{"formula": "reaction TiF2(OH)2(g) → TiF2(OH)(g) + OH(g)", "xc": "B2GP-PLYP-D3(BJ)//ωB97X-D3(BJ)", "remark": "not checked against measurements", "bond dissociation energy at 0 K [eV]": 4.56}
{"formula": "the reaction AlCpI* → Al(Cp)* + I* on Al-terminated θ-CuAl2(001)", "xc": "rev-vdW-DF2", "remark": "this method puts whole depositions too far uphill", "reaction energy (each species adsorbed separately) [eV]": 0.12}
{"formula": "sapphire (aluminum oxide)", "case": "substitutional C on the O site, charge 0, spin 1, about C2 symmetry, nucleus: O with 4 Al at 1.85 to 1.98 Å, 2.72 Å from the atom with the most spin, mean of 2 alike", "xc": "r²SCAN on HSE06 geometries", "remark": "in a test radical the isotropic part was over 25% off the all-electron value", "isotropic ¹⁷O hyperfine coupling a [MHz]": -5.91, "axial ¹⁷O hyperfine coupling b (A∥ = a + 2b) [MHz]": -2.98}
{"formula": "gas-phase dissociative ionization e⁻ + AlH(SMe) → Al(SMe) + H⁺ + 2 e⁻", "xc": "CCSD(T)//ωB97X-D3(BJ)", "remark": "not checked against measurements", "thermochemical threshold energy at 0 K [eV]": 15.39}
{"formula": "sinoite (disilicon dinitride oxide)", "case": "substitutional Zn on the Si site, N↑ − N↓ equivalent to 1 μB at q = -1 and 0 μB at q = -2", "xc": "DD-r²SCAN", "transition level above valence band (-1/-2) [eV]": 2.83, "transition level below conduction band (-1/-2) [eV]": 5.22}
{"formula": "SiHFCl2⁻(g) → SiFCl2⁻(g) + H(g)", "xc": "ωB97M-V//ωB97X-D3(BJ)", "remark": "not checked against measurements", "dissociation energy at 0 K [eV]": 1.36}
{"formula": "amorphous Si3N4 with 4.3 NH2 and 4.3 NH per nm²", "case": "surface Si atom (bonded to 3 N, and to O of the adsorbate; 2.3 Å below the adsorbate-free surface's top heavy atom) beside reacted benzaldehyde (inserted into a surface Si-N bond), coverage 0.86 per nm²", "xc": "r²SCAN+rVV10", "remark": "one small patch, and a learned potential made the glass; the surface is metastable, as it has a lower form; other products may be lower", "shortest bond length Si-N [Å]": 1.68, "longest bond length Si-N [Å]": 1.70, "bond length Si-O (to the adsorbate) [Å]": 1.67}
{"formula": "diamond cubic silicon", "case": "C–As defect pair (C_i–As_Si), total magnetic moment 0 μB for q = +1 and 1 μB for q = 0, metastable configuration at q = 0", "xc": "HISS", "remark": "such values missed their lab check", "relaxation energy (charge +1, from the geometry of charge 0) [eV]": 0.15, "Huang Rhys factor (charge +1, from the geometry of charge 0)": 5.8, "effective phonon energy (charge +1, along the +1/0 configuration coordinate) [meV]": 26, "relaxation energy (charge 0, from the geometry of charge +1) [eV]": 0.07, "Huang Rhys factor (charge 0, from the geometry of charge +1)": 3.1, "effective phonon energy (charge 0, along the +1/0 configuration coordinate) [meV]": 21}
{"formula": "Cl dopant at the O site of amorphous Ga-Zn-O with cation ratio Ga:Zn = 1:5", "case": "O site, original bond lengths 1.82 Å (Ga) and 1.94, 2.07, 2.11 Å (Zn), Fermi energy at the CBM, relative to ½Cl2 and ½O2", "xc": "DFT (r2SCAN)", "remark": "a learned potential made the glass; not checked against measurements; one site in one model; the ion has left its site, so it's more like an interstitial near a neutral vacancy", "formation energy (charge -1) [eV]": 2.35}
{"formula": "polar o-HfO2 with 6.25% of the cations replaced by Al and 1.56% of the O sites left vacant as compensation", "case": "film constrained in plane to the (111) net of the polar phase, biaxially strained by +2%, own lowest-energy orientation, alloy modeled by one Hf30Al2O63 SQS", "xc": "r²SCAN+rVV10", "remark": "not checked against measurements", "shortest edge of the pseudocubic cell [Å]": 5.043, "middle edge of the pseudocubic cell [Å]": 5.051, "longest edge of the pseudocubic cell [Å]": 5.256}
{"formula": "MgO(111) hydroxylated to 13.1 bridging OH per nm²", "case": "reaction O-H* + HfCl4 → O-HfCl3* + HCl (first ligand exchange), A = 0.91 nm² per surface cell", "xc": "transition-state theory on RPBE//r²SCAN+rVV10", "remark": "r2SCAN+rVV10 missed its lab check on barriers", "log10 of the rate constant of crossing the barrier in s⁻¹ (from the adsorbed state, 100 °C)": 8.8, "log10 of the rate constant of crossing the barrier in s⁻¹ (from the adsorbed state, 200 °C)": 9.7, "log10 of the rate constant of crossing the barrier in s⁻¹ (from the adsorbed state, 300 °C)": 10.3, "log10 of the rate constant of crossing the barrier in s⁻¹ (from the adsorbed state, 400 °C)": 10.7}
{"formula": "single gas-phase pair of neutral B and Mg atoms", "case": "lowest-energy spin-unrestricted solution found", "xc": "scalar-relativistic r²SCAN", "net number of unpaired spins (0.7 Å apart)": 3, "net number of unpaired spins (0.8 Å apart)": 3, "net number of unpaired spins (0.9 Å apart)": 3, "net number of unpaired spins (1 Å apart)": 3, "net number of unpaired spins (1.1 Å apart)": 3, "net number of unpaired spins (1.2 Å apart)": 3}